Calculated properties

crystal & space group & case & functional & remark & result \\
\hline
Cu2O(100) model of the Cu native oxide, with 5.6 bridging OH sites per nm² & - & MoCl5 adsorbed on a full inhibitor layer of acetylacetone (enol) (bound by Hacac + OH* → C5H7O2* + H2O; 2.8 per nm²), less one molecule per cell,, surface cell area 1.43 nm² & HSE06-D3(BJ)//r²SCAN+rVV10 & not checked against measurements & E_ads of the molecule (negative = bound) -2.43 eV \\
NH2-functionalized α-cristobalite SiO2(101) (4.9 groups nm⁻²) & - & reaction N-H* + HfCl4 → N-HfCl3* + HCl, 1.63 nm² supercell, gas pressure 10 Pa & transition-state theory on r²SCAN+rVV10 & not checked against measurements; the slab has a lower form; the surface is metastable, as it has a lower form & E_a for desorption of the gaseous product (Arrhenius, 250 °C) 0.24 eV; log10(ν_des / s⁻¹) of the gaseous product at 250 °C 15.3; common logarithm of k_des in s⁻¹ for the volatile product at 250 °C 13.0 \\
dissociation of adsorbed MoOBr into adsorbed MoO and Br on Mo(110) & - & - & RPBE//rev-vdW-DF2 & - & reaction barrier measured from the adsorbed reactant 0.36 eV \\
amorphous In-Ga-Zn oxide (In:Ga:Zn = 2:1:1) & - & O atom (bonded to 3 In and 1 Zn; 3.37 Å from the defect) at an O vacancy (charge +2; the missing O was bonded to 1 In and 2 Ga; nearest metals Ga at 2.3 Å, In at 2.5 Å, Ga at 2.6 Å, In at 3.1 Å and In at 3.6 Å) & LAK on r²SCAN geometries & such values missed their lab check; a learned potential made the glass & ¹⁷O quadrupolar coupling constant C_Q -3.23 MHz \\
SiO2 on Si(001) under 1.5% biaxial tension & - & O atom (bonded to 3 Si at 1.75 to 1.92 Å; 2.6 Å from the defect's centre; 1.6 Å into the Si from the interface) at interstitial H (charge +1; 0.4 Å into the amorphous SiO2 from the interface) in a stack & HSE06 ΔSCF & atoms' shifts narrowly missed their lab check; one small model of the interface; includes a wider rearrangement of the stack & O 1s core-level shift relative to the same atom in the defect-free structure 2.08 eV \\
aqueous conversion of [Ce(SO4)2(H2O)6]⁻ (tricapped trigonal prismatic, doublet, ligand bound by 3 sulfuryl O) to [Ce(SO4)2(H2O)7]⁻ (capped square antiprismatic, doublet, ligand bound by 2 sulfuryl O) & - & balanced by liquid water; ligand, in any protonation state: sulfate & r²SCAN-D4/SMD//B3LYP-D4 with no outer waters & not checked against measurements; Ce's f orbital was held fixed, which can move it by several kJ/mol & ΔG° at 25 °C 13.8 kJ mol⁻¹ \\
O vacancy with added NH near the interface of amorphous HfO2 on amorphous InGaZn4O7 & - & distance from interface 1 into the amorphous InGaZn4O7: 0.6 Å & HSE06 & one site in one model; a metastable level; the glass itself may hold the carrier; this method missed its lab check & thermodynamic charge-state transition energy (+1/0) measured from the valence band top of amorphous InGaZn4O7 0.92 eV \\
zincblende SiGe & F-43m & Co interstitial defect, alloy with ordered site occupancies, energetically preferred defect structure taken separately for each charge & DD-r²SCAN & the spin is unsure; not checked against measurements & elastic dipole P at charge 0, with P_ij = P δ_ij (positive for expansion of the host) 2.6 eV \\
In1 P1 & F-43m & glide on (111) with slip vector 1/2[1-10], shuffle-set slip, ε_zz = +3% (z along the slip-plane normal), with the work term for the corresponding constant stress & r2SCAN & - & magnitude of the slip displacement vector 4.177 angstrom \\
polar orthorhombic ZrO2 & - & Ir at the Zr position & HSE06 & - & Ir–O nearest-neighbour bond length for charge +3 1.81 angstrom; displacement of Ir from the lattice site in charge state +3 0.11 angstrom; Ir–O nearest-neighbour bond length for charge +2 1.84 angstrom; displacement of Ir from the lattice site in charge state +2 0.34 angstrom; Ir–O nearest-neighbour bond length for charge +1 1.84 angstrom; displacement of Ir from the lattice site in charge state +1 0.33 angstrom \\
low-density amorphous InGaZnO4 (4.75 g/cm³) & - & Zn atom (bonded to 4 O; 2.69 Å from the defect) at an O vacancy holding one H (charge -1; as H on metal; the missing O was bonded to 2 In and 1 Ga; nearest metals Ga at 1.8 Å, In at 2.2 Å, Zn at 2.7 Å, Ga at 3.0 Å and In at 3.2 Å) & HSE06 on r²SCAN geometries & such values missed their lab check; a learned potential made the glass; it may ionize in a larger cell; metals trap two of the electrons, and in HSE06 such forms are almost never as stable as charge +1 & ⁶⁷Zn quadrupolar coupling constant C_Q -18.5 MHz \\
hydroxylated m-HfO2(-111) surface (OH coverage: 2.3 nm⁻² terminal, 2.3 nm⁻² bridging) & - & band of the O-H stretch of hydrogen-bonded OH bonded to two Hf (2 modes per cell) at the reacting site before the step O-H* + WF6 → O-WF5* + HF, 1.3 nm² surface cell & PBEsol & - & avg. bond length (stretching bonds) 1.030 angstrom \\
adsorbed methanol (MeOH) on the bare (110) facet of NiAl & - & 1.08 intact molecules per nm² & vdW-DF2 & - & shortest adsorbate–surface O–Al distance 2.09 angstrom \\
BO adspecies on the Si termination of tetragonal WSi2(112) & - & - & rev-vdW-DF2 & this method missed its lab check & energy of formation from BH3(g), H2O(g) and H2(g) -1.74 eV \\
parallel-stacked bilayer BN (Ab Bc registry) & - & biaxial strain ε = -1%, site order: bottom to top, uppercase = anion & r²SCAN+rVV10 & not checked against measurements & vertical distance between the nearest atomic planes of adjacent layers 3.290 angstrom; ΔV (top vacuum − bottom vacuum) 109.5 mV; interlayer shear mode of rigid layers 35.8 1/cm; layer-breathing phonon frequency with the layers treated as rigid 87.8 1/cm; V_top − V_bottom (mean electrostatic potential at each layer's atoms) 107.2 mV; net number of electrons transferred per unit area from the lower layer to the upper layer -2.86 ×10¹² cm⁻² \\
K atom inserted into amorphous Si4O5N2 & - & defect charge +1, ensemble average over cells & r2SCAN & a learned potential made the glass & Q_Bader(K) at the initial minimum of the migration path 0.90 e; total magnetic moment in the initial state of migration 0 μB; d_min(K–X), X = any atom, migration initial state 2.71 angstrom; elastic strain energy of the glass network at the start of migration 0.21 eV \\
the gas-phase reaction [Sn(OMe)4]2 → 2 Sn(OMe)4 & - & - & PBE0-D3(BJ) & not checked against measurements & dissociation enthalpy at 298 K 137.6 kJ mol⁻¹; entropy of reaction, ΔS_rxn (T = 298 K, P = 1 bar) 220 J/(mol K) \\
Al(N(CH3)2)3* on Al-terminated RuAl(100) & - & - & rev-vdW-DF2 & this method missed its lab check & adsorption energy E_ads (negative = bound) -2.96 eV; formation energy ΔE_f with respect to solid aluminum and gaseous CH4, NH3 and H2 2.01 eV \\
gas-phase reaction [ZnCl(OAc)]2 → 2 ZnCl(OAc) & - & - & PBE0-D3(BJ) & not checked against measurements & dissociation enthalpy at 298 K 112.4 kJ mol⁻¹; entropy of reaction, ΔS_rxn (T = 298 K, P = 1 bar) 183 J/(mol K) \\
amorphous Si3N4 with 4.3×10¹⁴ cm⁻² NH2 and 4.3×10¹⁴ cm⁻² NH & - & tricarbonyl(trimethylenemethane)ruthenium adsorbed on a full inhibitor layer of 2,2,6,6-tetramethyl-3,5-heptanedione (enol) (bound by Hthd + NH2* → C11H19O2* + NH3; 1.7 per nm²), less one molecule per cell,, 1.16 nm² supercell, gas pressure 10 Pa & transition-state theory on rev-vdW-DF2//r²SCAN+rVV10 & not checked against measurements; one patch of a glass that a learned potential made; the reference layer relaxed to a lower form; the slab has a lower form; with estimated vibrations & log10(θ) at adsorption-desorption equilibrium for the intact molecule, 250 °C, reactions ignored -8.5 \\
H-Si(110) surface with each top Si atom singly terminated & - & etch step (*Si)(*SiH)2SiH + H2(g) → (*SiH)2SiH2 + *SiH (H2 breaking the Si-Si back bond), cell area 1.25 nm² & r²SCAN+rVV10 & - & μ_⊥(TS) − μ_⊥(initial surface) per cell, positive toward the vacuum 0.14 e Å; out-of-plane dipole change per cell with the reaction products still adsorbed (relative to the surface before reaction, positive outwards) -0.04 e Å \\
β-phase Ga2O3 (C2/m) at a doping level of 3.2×10²¹ cm⁻³ (Si substituting for 8.33% of the Ga atoms) & - & periodic supercell, dopant charge state q = 0, site next to 4 O, undoped r2SCAN cell parameters, SOC not included & LAK on r²SCAN geometries & not checked against measurements & doped-to-undoped band velocity ratio at the Fermi surface, corrected for supercell band folding 0.98; unfolded spectral weight at the Fermi level 95 %; Si contribution to the band at the Fermi level 1.6 %; projected weight of the undoped band on the atom to be replaced, at the Fermi surface 3.8 % \\
SiH2Cl2* → SiH2Cl* + Cl* on I-precovered, Si-terminated NbSi2(10-12) (5.2 I/nm²) & - & supercell area of 1.53 nm² & harmonic transition-state theory on r²SCAN+rVV10//rev-vdW-DF2 & the same calculation in rev-vdW-DF2 missed its lab check on clean surfaces' barriers; the surface itself rearranges & log₁₀ of the forward rate constant k_f (s⁻¹) at 200 °C -1.6; log₁₀ of the forward rate constant k_f (s⁻¹) at 300 °C 0.7; log₁₀ of the forward rate constant k_f (s⁻¹) at 400 °C 2.3; 300 °C reverse rate constant per site at unit coverages, log10(k/s⁻¹) -4.0; log10 of the reactive sticking probability at 300 °C, assuming no blocking by the layer -10.8 \\
the reaction HCN* → CH* + N* on Co/Si-terminated CoSi(100) & - & - & rev-vdW-DF2 & not checked against measurements & reaction energy with each species adsorbed separately 0.10 eV \\